hydrogen interstitial defect in a-Sn-Zn-O, Sn/Zn = 1/1 (sample #5, 155 atoms) was studied in HISS (remark: a learned potential made the glass; not checked against measurements), where its charge transition level ε(+1/-1) below the CBM using the lowest-energy site of each charge state (-1 state restricted to the hydride) equals -0.65 eV and its CTL (+1/-1) depth from the CBM, most stable site at each charge equals -0.40 eV.
Within DD-r²SCAN, the Al–vacancy pair (AlC–VC) in diamond (C) (net spin moment: 2 μB for charge -1, 1 μB for charge -2) (remark: such values missed their lab check) is found to have a reorganization energy in charge state -1, from the optimized geometry of charge state -2 of 0.07 eV, a Huang–Rhys S of the final charge state -1 after a vertical transition at the geometry of charge state -2 of 1.6, an effective phonon energy ħΩ in charge state -1, along the -1/-2 configuration coordinate of 46 meV, a reorganization energy in charge state -2, from the optimized geometry of charge state -1 of 0.13 eV, a Huang–Rhys S of the final charge state -2 after a vertical transition at the geometry of charge state -1 of 2.4 and an effective phonon energy ħΩ in charge state -2, along the -1/-2 configuration coordinate of 55 meV.
Within r²SCAN+rVV10, HCl-treated amorphous InGaZnO4 (bare before treatment, 12.0 HCl/nm² adsorbed) (cell area 1.16 nm²) (remark: a rebuilt layer, which a real surface needn't reach; from a provisional projection; one patch of a glass that a learned potential made) is found to have an avg. ICOHP (Zn–O back bonds, intact), before modification, surface Zn binding 2 added Cl of -2.79 eV and a back-bond strength as mean ICOHP after modification, intact Zn–O bonds of surface Zn bonded to 2 added Cl of -1.60 eV.
A Nb-for-Al substitution (NbAl) in alpha-Al2O3 (net spin moment: 1 μB for charge +1, 2 μB for charge 0) was studied in r2SCAN (remark: such energies were too low in their lab check), where its classical (Franck-Condon) emission energy for radiative electron capture at charge +1 equals 1.98 eV, its vertical defect-to-conduction-band transition energy, initial charge 0 equals 4.28 eV, its vertical optical emission energy, defect to valence band, charge 0 before capture equals 2.87 eV and its optical ionization energy (vertical) for hole detrapping from charge +1 equals 5.17 eV.
An O atom (bonded to 2 In and 2 Ga; to 2 In and 1 Ga without the defect; 3.65 Å from the defect) at an O vacancy (charge +2; the missing O was bonded to 2 In and 1 Ga; nearest metals Ga at 1.7 Å, In at 2.1 Å, In at 2.3 Å, In at 3.2 Å and Ga at 3.3 Å) in amorphous In-Ga-Zn oxide (In:Ga:Zn = 3:1:1) was studied in HSE06 on r²SCAN geometries (remark: such values missed their lab check; a learned potential made the glass), where its ¹⁷O QCC (C_Q) equals 4.50 MHz.
Within r2SCAN, the Ta_Mo + N_i defect complex in cubic Mo (space group Im-3m) (3.55 Å pair in a 108-site cell, 2 host atoms common to both first shells, N–Mo coordination number 6) is found to have a minimum N-Mo distance of 1.94 Å.
a H monomer on Nb(100) was studied in r²SCAN+rVV10 (remark: this method missed its lab check on barriers), where its surface migration energy by the hopping mechanism, easiest direction equals 0.275 eV.
Within HSE06, Ti on Zr's site next to a vacancy of O in monoclinic ZrO2 (space group P21/c) (charge +1, spin 1/2, on the O site with 3 Zr at a mean 2.09 Å, about C1 symmetry, nucleus: Zr with 6 O at 2.00 to 2.25 Å, 3.59 Å from the atom with the most spin) (remark: hardly checked against measurements for such a metal; the isotropic part is numerically unsure by about 3 MHz; the isotropic part lacks core polarization) is found to have a zirconium-91 principal hyperfine coupling (smallest in magnitude) of 3.45 MHz, an intermediate-magnitude principal value of the ⁹¹Zr hyperfine tensor of 5.76 MHz and a largest-magnitude principal value of the ⁹¹Zr hyperfine tensor of 6.54 MHz.
A Fe-for-B substitution (FeB) in hexagonal niobium boride NbB2 (space group P6/mmm) was studied in RPBE on r²SCAN geometries (remark: not checked against measurements), where its defect formation energy of dissolved Fe, chemical potentials fixed by bulk Fe and bulk B equals 0.92 eV.
N on O's site next to Y on Zr's site in HfZrO4 (space group Pc) (polar orthorhombic phase, Hf and Zr in alternate (001) planes, charge +3, spin 1/2, on the O site with 1 Hf and 2 Zr at a mean 2.11 Å, about C1 symmetry, nucleus: Zr with 7 O at 2.07 to 2.36 Å, 3.2 Å from the atom with the most spin) was studied in PBEsol on HSE06 geometries (remark: the isotropic part is numerically unsure by about 3 MHz; the isotropic part lacks core polarization), where its ⁹¹Zr Fermi contact term A_iso equals -16.1 MHz.
Within CCSD(T)//ωB97X-D3(BJ), the gas-phase dissociative electron attachment e⁻ + Nb(NtBu)F → NbF + NtBu⁻ (remark: not checked against measurements; some of this molecule's thresholds have a large triples correction) is found to have a thermochemical threshold E_th(0 K) of 5.33 eV.
interstitial hydrogen near the interface between SiO2 and Si(001) (within amorphous SiO2, 2.7 Å off interface 1, attached to 1 O in charge state q = +1, to 1 Si in charge state q = -1) was studied in HSE06 (remark: one site in one model; its depth differs with its charge), where its net magnetic moment (spin only) in charge state +1 equals 0.00 Bohr magnetons, its nearest-neighbor distance of the H atom, to O, charge state +1 equals 1.018 Å and its Q(H) from IAO analysis, charge state +1 equals 0.41 e.
The F-F pair (F_C–F_i) in 4H-SiC (C(k) site, total magnetization 0 μ_B (q = +2) and 1 μ_B (q = +1)) was studied in HISS (remark: this method missed its lab check), where its ε(2+/+) − E_v equals 2.80 eV and its E_c − ε(2+/+) equals 0.88 eV.
Within HSE06+rVV10 on r²SCAN+rVV10 geometries, one Sb atom on a free-standing pristine ZrS2 monolayer with the octahedral 1T structure (remark: the same calculation in r2SCAN+rVV10 missed its lab check; may not be converged) is found to have an adsorption energy at the most stable site, relative to the isolated atom (positive = bound) of 0.51 eV.
Within HSE06 on r²SCAN geometries, an H atom (neighbours In at 1.79 Å (which has 5 O), In at 1.98 Å (5 O); nearest O at 2.47 and 2.52 Å) at an O vacancy with one H 3.8 Å away (charge 0; as H on metal; the missing O was bonded to 2 In and 1 Zn; the metals nearest to the vacant site are Zn at 1.6 Å, Ga at 1.8 Å, Zn at 2.2 Å, Zn at 3.1 Å and In at 3.1 Å) in amorphous multicomponent oxide with In, Ga and Zn cations in a mole ratio of 2:1:2 (remark: not checked against measurements; a learned potential made the glass; this form is never the stable one in HSE06) is found to have a one-third of the trace of the ¹H hyperfine tensor of 7.9 MHz, a ¹H A-tensor principal value (smallest by absolute value) of 6.9 MHz, a ¹H hyperfine coupling tensor principal component (intermediate in magnitude) of 7.2 MHz and a principal hyperfine parameter A_ii of ¹H (largest in magnitude) of 9.5 MHz.
the intermediate in the aqueous cleavage of the Si-Si bond of Si(OH)3-Si(GeH3)3 (a cluster model of SiGe) by water (3 further explicit waters, in pure water, direct path with no adduct; at this point: with the bond broken and a new group on the center) was studied in ωB97M-V/SMD//B3LYP-D4, where its IAO-derived charge of the silicon center equals 1.96 e and its leaving-silicon IAO charge equals -0.40 e.
Within PBEsol on r²SCAN geometries, Li on Ru's site in amorphous Ru37Ta37N26 (mean over sites) (remark: not checked against measurements; a learned potential made the glass; only 2 sites gave a value) is found to have an energy of substitution with Li and Ru chemical potentials taken from the bulk elements of 0.58 eV.
An In atom (bonded to 6 O at 2.14 to 2.30 Å) in amorphous indium zinc oxide with an atomic In:Zn ratio of 1:2 (quenched sample no. 3, free of defects) was studied in HSE06 on r²SCAN geometries (remark: such values missed their lab check, which had only other elements; a learned potential made the glass), where its ¹¹⁵In C_Q equals 227 MHz.
The band of the bend of OH bonded to Si (mixed with the Si-O stretch of OH bonded to Si; the 2nd highest in wavenumber of 3 such; one mode per cell) at the reacting site after the step O-H* + SiMe2(NMe2)2 → O-SiMe(NMe2)2* + CH4 on amorphous SiO2 with 4.1 OH/nm² (simulation cell of 1.5 nm²) was studied in rev-vdW-DF2 (remark: such values missed their lab check in r2SCAN+rVV10; one small patch, and a learned potential made the glass; the product may have lower forms), where its harmonic frequency equals 1056 1/cm.
Within r²SCAN+rVV10 with HSE06 band edges, an Au-for-As substitution (AuAs) in monoclinic As2Se3 (space group C2/m) (4i Wyckoff site, 3 Se neighbours, mean distance 2.47 Å) (remark: a lower state may be missing; this method missed its lab check) is found to have a minimum stable charge state of -2 e.
Within r²SCAN on r²SCAN+rVV10 geometries, a C atom (bonded to O and Co; one of 5 alike) of intact adsorbed dicobalt hexacarbonyl tert-butylacetylene on bare Ge(100), with buckled dimers (p(2×2)) (coverage 0.78 per nm²) (remark: partly dissociated, with a bond stretched by over 18%) is found to have a ground-state Bader charge of C of 1.02 e and a peak-to-peak variation of the initial-state carbon 1s shift among like atoms of 0.37 eV.
Within HSE06-D3(BJ)//r²SCAN+rVV10, the reaction Ge* + WF6(g) → [1 W in Ge's place, with 2 F adsorbed]* + GeF4(g) at a top Ge atom (originally bonded to 5 O) on adsorbate-free rutile-type GeO2(110) (cell area 1.43 nm²) (remark: not checked against measurements; sensitive to the slab's thickness) is found to have a conversion-step reaction energy (negative = exothermic) of -0.96 eV.
Within optB86b-vdW, few-layer MoS2 (5 layers, AbA BaB AcA CbC BcB stacking order) (stacking notation starts at the bottom, capitals mark anions) (remark: not checked against measurements; this method probably binds layers somewhat too strongly) is found to have a per-interface interlayer cohesive energy of 25.29 meV/Å^2.
a Si vacancy near the interface of SiO2 on the polar faces of 4H-SiC (model 3) (Si-face (0001) 4H-SiC/SiO2 interface 1, 0.6 Å into the 4H-SiC, 3C+1O coordination) was studied in TASK (remark: one site in one model; shallow levels aren't counted; the defect moves or rebonds away from this site; includes a wider rearrangement of the stack; its rebonding leaves an atom further out short of a bond; a broken-symmetry spin state), where its equilibrium charge state for E_F = E_VBM of 4H-SiC equals 2 e and its stable charge state at the CBM of 4H-SiC equals -3 e.
Within RPBE on rescaled r²SCAN geometries, an unsupported Ø 1.04 nm nanowire with [100] axial orientation, made of orthorhombic titanium silicide TiSi2 (space group Cmcm) (21-atom Ti7Si14 repeat unit) (remark: this method missed its lab check on elements' work functions) is found to have an electron work function of 4.38 eV.
An As-for-La substitution (AsLa) in rhombohedral perovskite AlLaO3 was studied in r2SCAN, where its shortest As–O bond length, q = +2 equals 1.79 Å, its Δr(As) from the lattice site, q = +2 equals 1.13 Å, its shortest As–O bond length, q = 0 equals 1.88 Å, its Δr(As) from the lattice site, q = 0 equals 0.72 Å, its shortest As–O bond length, q = -1 equals 1.91 Å and its Δr(As) from the lattice site, q = -1 equals 0.41 Å.
A Se-for-Sb substitution (SeSb) in cubic Al8SbAs7 (space group F-43m) (chemically ordered alloy) was studied in HSE06 (remark: this method missed its lab check), where its highest stable charge q equals 1 e and its minimum stable charge state equals 0.00 e.
Within rev-vdW-DF2, the elementary step TiF4* → TiF3* + F* at the Si/Ti-terminated (0001) surface of Ti5Si3 (remark: the saddle has no imaginary mode on a rigid slab; the program warned about an electronic state) is found to have a breaking Ti-F bond distance at the TS of 2.48 Å, a Bader charge on the adsorbate in the transition state (net) of -1.05 e and a zero-point energy contribution to the forward activation barrier of 0.00 eV.
Within rev-vdW-DF2, the reaction Me-amd* → CH3CNCH3* + CH3N* on Al/Cu-terminated η2-CuAl(001) (axes b < c < a) (Me-amd: N,N'-dimethylacetamidinate) (remark: not checked against measurements) is found to have a ΔE of reaction with adsorbates at infinite separation of 0.45 eV.
Within r2SCAN, ZrO2 (polar orthorhombic, No. 29) doped with Mg and Ta on 3.12% and 6.25% of the cation sites respectively (zero external stress, one special quasi-random Zr29Ta2MgO64 cell, domain-wall-free switching with interchange of the spacer and polar layers) (remark: not checked against measurements; another path to the same state is lower) is found to have a polarisation switching barrier of 61.7 meV per formula unit.
Within optB86b-vdW on r²SCAN geometries, a substitutional Nb dopant (NbW) in cubic W (space group Pm-3n) (lowest-energy inequivalent site) (remark: not checked against measurements) is found to have an E_sol(Nb) vs. bulk Nb of -0.12 eV.
An ordered monolayer of the amine C8H19N (R-NH2 → RNH2*, R = octyl) on pristine Ti(0001) (surface density 3.85 molecules per nm², 2 in each cell) was studied in rev-vdW-DF2 (remark: not checked against measurements; r2SCAN+rVV10's magnetism here may be an artefact), where its WF of the uncoated surface equals 4.58 eV.